Calculated properties

Q: What does HSE06 give for Cu4S3O (space group I-42m) (at 7.5 GPa)?
A: The computed band gap is 0.00 eV.

Q: What does PBEsol give for HfRh2Cu (space group P4/mmm)?
A: The near-Fermi-level density of states (DOS, window half-width ≈ 0.2 eV) is 0.870 states/eV per atom, the mean Fermi speed is 2.917 10⁵ m/s, the G_Hill is 95.01 GPa, the isotropic Young's modulus in the Voigt–Reuss–Hill (VRH) scheme is 248.5 GPa, the elastic modulus C11 is 307.1 GPa and the elastic modulus C12 is 147.5 GPa.

Q: What does PBEsol give for Rb2NaAuO (space group P4/mmm)?
A: The softest optical mode frequency at q = 0 (negative if unstable) is 16.00 1/cm.

Q: What does PBEsol give for ZrRuNiAl (space group F-43m)?
A: The bulk modulus B is 185 GPa.

Q: What does r²SCAN+rVV10 give for CaInGa2 (space group Cmcm)?
A: The near-Fermi-level density of states (DOS, window half-width ≈ 0.2 eV) is 0.364 states/eV per atom.

Q: What does PET-OMAD-S (machine-learned potential) give for NaBiSTe (space group R3m) (remark: without LO-TO splitting)?
A: The highest phonon wavenumber at q = 0 (without LO–TO splitting) is 200 1/cm.

Task: estimate the HSE06 result for GaAlN2 (space group C2/m) (on the lattice of ScAlN2).
Answer: computed band gap 3.02 eV

Task: estimate the LDA result for Zr2VFe3 (space group R-3m) (at a pressure of 16 GPa) (remark: doubtful: it relaxed to a cell whose proportions differ from the given one's by over 8%).
Answer: mean atomic volume 12.6 Å³/atom